First-principles data

With DFT-r2SCAN, we obtain for MgCu5Al2 (P4/mmm) a L* of 74, a CIELAB a* (+ red, − green) of -5, a b* coordinate in CIELAB colour space of -10 and a chroma (C*ab) of 11.
Calculations on Rh5Sb (Cmmm, orthorhombic) with DFT-r2SCAN yield a L* of 85, a CIELAB a* (+ red, − green) of 1, a b* coordinate in CIELAB colour space of 2 and a chroma (C*ab) of 2.
With DFT-r2SCAN, we obtain for CaRhPN (P4/nmm) a L* of 57, a CIELAB a* (+ red, − green) of -6, a b* coordinate in CIELAB colour space of -4 and a chroma (C*ab) of 7.
Calculations on Sc3TlB (Pm-3m, cubic) with DFT-r2SCAN yield a L* of 73, a CIELAB a* (+ red, − green) of -11, a b* coordinate in CIELAB colour space of 4 and a chroma (C*ab) of 12.
Calculations on Ca4PtIn (C2/c) with DFT-r2SCAN yield a L* of 82, a CIELAB a* (+ red, − green) of -1, a b* coordinate in CIELAB colour space of 5 and a chroma (C*ab) of 6.
Calculations on Sc5SbTe4 (Immm) with r²SCAN+rVV10 yield a L* of 57, a CIELAB a* (+ red, − green) of 1, a b* coordinate in CIELAB colour space of -5 and a chroma (C*ab) of 5.
Calculations on MgAlGe (Pnma, orthorhombic) with DFT-r2SCAN yield a L* of 81, a CIELAB a* (+ red, − green) of -1, a b* coordinate in CIELAB colour space of -6 and a chroma (C*ab) of 6.
With DFT-r2SCAN, we obtain for Hf2PdZnGe2 (Pmc21, orthorhombic) a L* of 76, a CIELAB a* (+ red, − green) of 1, a b* coordinate in CIELAB colour space of 7 and a chroma (C*ab) of 7.
With DFT-r2SCAN, we obtain for La2Ni4AsP3 (P-4m2) a L* of 73, a CIELAB a* (+ red, − green) of 0.00, a b* coordinate in CIELAB colour space of 0.00 and a chroma (C*ab) of 1.
Calculations on Sr2Ag7Al3 (P2/m, monoclinic) with DFT-r2SCAN yield a L* of 84, a CIELAB a* (+ red, − green) of 4, a b* coordinate in CIELAB colour space of 12 and a chroma (C*ab) of 13.
With DFT-r2SCAN, we obtain for Pd6AuAl2 (C2/m, monoclinic) a L* of 82, a CIELAB a* (+ red, − green) of -1, a b* coordinate in CIELAB colour space of 4 and a chroma (C*ab) of 4.
With DFT-r2SCAN, we obtain for Mn2FeAuN (P4/mmm, tetragonal) a L* of 74, a CIELAB a* (+ red, − green) of -1, a b* coordinate in CIELAB colour space of 6 and a chroma (C*ab) of 6.